We ran ωB97M-V//r²SCAN+rVV10 on the ligand transfer O* + BF3 → O-BF2* + F*, which hands F to a top Si atom (originally bonded to 4 O) on a-SiO2 with free OH at 1.4 per nm² (1.45 nm² cell) (remark: not checked against measurements; one patch of a glass that a learned potential made; the site is in a strained three-membered ring; the surface is metastable, as it has a lower form) and found that its adsorption energy E_ads prior to reaction, with negative values for exothermic adsorption is -0.52 eV and its E(product) − E(separated reactants) is -1.90 eV.
When the etch step (*Si)(*SiH)2Si• + CHF3(g) → (*Si)(*SiH)2SiF + CHF2(g) (the dangling bond taking F from CHF3) on Si(110), with one H on each top Si atom (1.25 nm² cell) is calculated with HSE06-D3(BJ)//r²SCAN+rVV10 with a ωB97M-V cluster correction (remark: not checked against measurements), the adsorption energy ΔE_ads of the unreacted species (more negative = more strongly bound) is -0.14 eV, the net energy change from isolated reactants to isolated products is -0.31 eV, the E(adsorbed products) − E(separated reactants) is -0.43 eV and the desorption energy of the gas-phase product is 0.12 eV.
We ran r²SCAN+rVV10 on the reaction O-H* + SiH2Cl2 → O-SiH2Cl* + HCl (first ligand exchange) on Ge(100)-(2×1), with one OH and one H on each dimer, and every OH on the same side of the row (1.28 nm² cell) (remark: not checked against measurements) and found that its E_ads of the unreacted molecule (negative = bound) is -0.65 eV, its E(separated products) − E(separated reactants) is -0.33 eV, its reaction energy for the lowest-energy site found, between separated reactants and separated products is -0.43 eV, its reaction energy to the adsorbed product state, referenced to the separated reactants, before desorption is -0.80 eV and its E_des of the gaseous product is 0.47 eV.
We ran rev-vdW-DF2//r²SCAN+rVV10 on the reaction N-H* + HfCl4 → N-HfCl3* + HCl (first ligand exchange) on β-Si3N4(0001) surface with 6.0 NH2/nm² and 6.0 NH/nm² (1.50 nm² cell) (remark: not checked against measurements) and found that its E_ads of the unreacted molecule (negative = bound) is -1.13 eV.
We ran r²SCAN+rVV10 on the ligand transfer F* + Zn(C2H5)2 → C2H5* + ZnF(C2H5), which hands C2H5 to a top Al atom (originally bonded to 2 O and 2 F) on α-Al2O3(0001) slab with a fluorinated surface holding 10.2 F per nm² (1.37 nm² cell) (remark: not checked against measurements; the starting site has a lower form) and found that its adsorption energy E_ads prior to reaction, with negative values for exothermic adsorption is -0.81 eV, its energy of reaction between the separated reactants and the separated products is 0.44 eV, its reaction energy to the adsorbed products, referenced to the separated reactants, excluding desorption is -0.79 eV and its desorption energy (E_des) of the gas-phase product is 1.23 eV.